Calculated properties

(010)-oriented Cd3SeTe2 surface (Imm2, orthorhombic), slab thickness = 20.2 Å
functional: DFT-LDA
conduction band minimum below the vacuum level: 4.78 eV

Cd2SSe (R-3m), neutral Cd interstitial, 28-atom cell
functional: DFT (PBE)
density of states within about 0.4 eV of the Fermi energy: 0.110 states/eV per atom

(11-20)-oriented PbCdTe2 surface (R-3m, rhombohedral), slab thickness = 6.6 Å
functional: DFT (PBEsol)
conduction band minimum below the vacuum level: 4.54 eV

Ba2CuHgS4 (P4/mmm, tetragonal)
functional: DFT-LDA
remark: doubtful
density of states within about 0.4 eV of the Fermi energy: 0.117 states/eV per atom

Ba2CaWO6 (I4/m, tetragonal), neutral Li_i, relative to the pure elements, supercell of 30 atoms
functional: r2SCAN meta-GGA
remark: doubtful: it includes the strain energy of another functional's geometry
ΔEf: 1.39 eV

RuCoIrNiSi8 (P2/m, monoclinic)
functional: PET-OMat-S (machine-learned potential)
remark: doubtful: the cell and its end members may not have kept one structure
ΔE_mix vs. Cmmm RuCo2NiSi8 and Cmmm RuIr2NiSi8: 8.265 meV per atom

alpha-SnO, 2D sheet, 4-layer-thick film
functional: DFT (PBE)
VBM depth below vacuum: 4.19 eV
expt.: SnO (P4/nmm): ionisation energy 4.65 eV (film, p-type, measured in air, photoelectron spectroscopy in air)

BaSrTi2O6 (I4mm, tetragonal), F_O (6-fold site), 1/24 substitution
functional: DFT (PBEsol)
substitution energy E_sub: -0.65 eV

W2Mo5 (R-3m, rhombohedral)
functional: DFT (PBEsol)
a-axis length: 4.430 angstrom
cell parameter along the c axis: 19.02 angstrom
mass density: 13.06 g/cc
⟨dNN⟩: 2.713 angstrom
shortest interatomic distance: 2.712 angstrom

Mo3Se4 (R-3m)
functional: optB88-vdW
remark: doubtful: it includes the strain energy of another functional's geometry
formation enthalpy: -0.06 eV per atom

ZrHf3O8 (Cmmm, orthorhombic)
functional: revPBE
calculated smallest valence-to-conduction band gap at the same k-point: 3.834 eV

CsKClI (P4/mmm)
functional: DFT (PBEsol)
ΔE_mix vs. P4/mmm K2ClI and P4/mmm Cs2ClI: 40.29 meV per atom

Hf2Zr3S10 (C2/m, monoclinic), 2D sheet, 2-layer-thick film
functional: r2SCAN+D3(BJ)
remark: doubtful: differences from other cells or methods may come from unequal k-meshes, smearings or other settings
hole effective mass (harmonic mean over directions): 0.281 mₑ

MoReS4 (Pm, monoclinic)
functional: r2SCAN+SOC
density of states within about 0.2 eV of the Fermi energy: 0.445 states/eV per atom

(110)-oriented InP surface, slab thickness = 4.2 Å
functional: HSE06@PBE
calculated band gap: 2.38 eV
expt.: bulk InP (zincblende, F-43m): band gap 1.42 eV (direct)

(110)-oriented B2 FeCo surface (Pm-3m, cubic), slab thickness = 4.0 Å
functional: DFT-LDA
remark: doubtful: it includes the strain energy of another functional's geometry
specific surface energy: 2.78 J/m²

(11-20)-oriented delafossite CuRhO2 surface (R-3m, rhombohedral), slab thickness = 9.2 Å
functional: r2SCAN meta-GGA
VBM depth below vacuum: 4.66 eV

Al2SeS (R3m, rhombohedral), 2D sheet, 3-layer-thick film
functional: CHGNet 0.3.0+D3(BJ) (machine-learned potential)
cleaving energy: 0.60 J/m²

(11-20)-oriented Ge2STe surface (R3m, rhombohedral), slab thickness = 8.0 Å
functional: DFT (PBEsol)
VBM depth below vacuum: 4.83 eV

(11-20)-oriented Sn3CGe2 surface (P3m1, trigonal), slab thickness = 8.1 Å
functional: DFT (PBEsol)
conduction band minimum below the vacuum level: 4.27 eV

(001)-oriented rock salt YO surface, slab thickness = 14.5 Å
functional: DFT-LDA
E_vac − EF: 3.20 eV

AlInGa2O6 (R3)
functional: SevenNet-0+D3(BJ) (machine-learned potential)
formation enthalpy: -2.14 eV per atom

(001)-oriented rock salt ZnO surface, slab thickness = 17.1 Å
functional: DFT (PBE)
VBM depth below vacuum: 5.08 eV
expt.: ZnO (P63mc): ionisation energy 7.92 eV

Si3C (P-4m2, tetragonal), Al_Si (next to 4 Si), Al doping level: 8.33%
functional: r2SCAN meta-GGA
a-axis length: 3.373 angstrom
cell parameter along the c axis: 5.180 angstrom
mean dopant–neighbour distance over the 4 closest atoms: 2.337 angstrom
relative change in mean atomic volume: 0.351 %

Pt2Se3Te (P3m1), Fe substituting for Pt (next to 3 Se and 3 Te), 25% Fe
functional: rev-vdW-DF2
a-axis length: 3.600 angstrom
cell parameter along the c axis: 11.59 angstrom
mean dopant–neighbour distance over the 6 closest atoms: 2.549 angstrom
relative change in mean atomic volume: -1.702 %

HfSnSO3 (Cm, monoclinic)
functional: DFT (PBE)
hole effective mass (harmonic mean over directions): 1.668 mₑ

Ni3Al4 (C2/m, monoclinic)
functional: rev-vdW-DF2
remark: doubtful: it includes the strain energy of another functional's geometry
formation enthalpy: -0.42 eV per atom

(010)-oriented MgCdZn2O4 surface (Amm2, orthorhombic), slab thickness = 8.0 Å
functional: HSE06 hybrid DFT
VBM depth below vacuum: 5.55 eV

Zn2TeS (P-4m2)
functional: PBE+U+D3(BJ)
average volume per atom: 23.7 Å³/atom

LiAgTaNbTe6 (Cm, monoclinic)
functional: DFT (PBEsol)
average volume per atom: 24.6 Å³/atom

(11-20)-oriented In2PAs surface (R3m, rhombohedral), slab thickness = 4.3 Å
functional: DFT (PBE)
conduction band minimum below the vacuum level: 3.57 eV

InGa3Sb4 (P-43m, cubic)
functional: DFT-LDA
average volume per atom: 29.3 Å³/atom